Calculated properties

Crystal	Case	Theory	Remark	r(Cu-O) [Å]	Interatomic distance of the Cu-Cl bond (substrate to adsorbate) [Å]
clean Cu₂O(111)	surface Cu atom (bonded to O, and to Cl of the adsorbate; 0.6 Å below the adsorbate-free surface's top heavy atom) beside reacted SiH2Cl2 (split into ClH2Si (on Cu and O) and Cl (on Cu)), coverage 0.81 per nm²	r²SCAN+rVV10	another termination may be more stable; the surface is metastable, as it has a lower form; includes a rearrangement of the slab; other products may be lower	1.89	2.23